Calculated properties

formula	symmetry	theory	result
Tl<sub>2</sub>PtI<sub>5</sub>	No. 69	r2SCAN+rVV10	band centre from the Fermi level (filled shells, I 5p) -2.55 eV
La<sub>4</sub>SnPS<sub>2</sub>	No. 10	r2SCAN+rVV10	band centre from the Fermi level (filled shells, Sn 5p) -1.19 eV; electrons per atom (filled shells, P 3p) 3.8; band centre from the Fermi level (filled shells, P 3p) -2.41 eV; electrons per atom (filled shells, S 3p) 4.6; band centre from the Fermi level (filled shells, S 3p) -4.23 eV
U2As	P21/m	DFT-r2SCAN	band centre from the Fermi level (filled shells, As 4p) -3.50 eV
Y<sub>8</sub>GeAs<sub>3</sub>Te<sub>4</sub>	No. 166	r2SCAN+rVV10	band centre from the Fermi level (filled shells, As 4s) -11.37 eV; electrons per atom (filled shells, As 4p) 4.0; band centre from the Fermi level (filled shells, As 4p) -3.28 eV; electrons per atom (filled shells, Te 5s) 1.6; band centre from the Fermi level (filled shells, Te 5s) -12.48 eV; electrons per atom (filled shells, Te 5p) 4.6
K<sub>2</sub>CrNpSe<sub>4</sub>	No. 10	r2SCAN+rVV10	band centre from the Fermi level (filled shells, Np 5f) -0.91 eV; electrons per atom (filled shells, Se 4p) 4.8; band centre from the Fermi level (filled shells, Se 4p) -3.11 eV
Ag<sub>7</sub>SnTe<sub>6</sub>	No. 146	r2SCAN+rVV10	band centre from the Fermi level (filled shells, Te 5s) -11.26 eV; electrons per atom (filled shells, Te 5p) 4.6; band centre from the Fermi level (filled shells, Te 5p) -2.67 eV
Zr<sub>5</sub>C<sub>3</sub>As<sub>2</sub>	No. 166	DFT-r2SCAN	band centre from the Fermi level (filled shells, As 4p) -2.94 eV
YCoAs2	P4/nmm	DFT-r2SCAN	band centre from the Fermi level (filled shells, As 4p) -3.80 eV
Eu<sub>4</sub>P<sub>2</sub>I<sub>3</sub>	No. 164	r2SCAN+rVV10	band centre from the Fermi level (filled shells, I 5p) -3.44 eV
Sr<sub>4</sub>InBi<sub>8</sub>	No. 25	r2SCAN+rVV10	band centre from the Fermi level (filled shells, Bi 6p) -2.45 eV
Ca2HfTiAs4	P2/m	DFT-r2SCAN	band centre from the Fermi level (filled shells, As 4p) -2.58 eV
Y<sub>6</sub>Ge<sub>2</sub>TeSe<sub>3</sub>	No. 12	r2SCAN+rVV10	band centre from the Fermi level (filled shells, Te 5s) -12.73 eV; electrons per atom (filled shells, Te 5p) 4.5; band centre from the Fermi level (filled shells, Te 5p) -4.33 eV; electrons per atom (filled shells, Se 4p) 4.7; band centre from the Fermi level (filled shells, Se 4p) -4.71 eV
YFe<sub>2</sub>SiC	No. 63	DFT-r2SCAN	band centre from the Fermi level (filled shells, C 2p) -3.55 eV
AgBi<sub>4</sub>S<sub>7</sub>	No. 8	r2SCAN+rVV10	band centre from the Fermi level (filled shells, S 3p) -2.56 eV
CuGaCrSe<sub>4</sub>	No. 91	DFT-r2SCAN	band centre from the Fermi level (filled shells, Cr 3d) -1.98 eV; electrons per atom (filled shells, Se 4p) 4.5; band centre from the Fermi level (filled shells, Se 4p) -2.78 eV
La<sub>4</sub>SbSeS<sub>2</sub>	No. 10	r2SCAN+rVV10	band centre from the Fermi level (filled shells, Sb 5p) -2.38 eV; electrons per atom (filled shells, Se 4p) 4.5; band centre from the Fermi level (filled shells, Se 4p) -4.10 eV; electrons per atom (filled shells, S 3p) 4.5; band centre from the Fermi level (filled shells, S 3p) -4.64 eV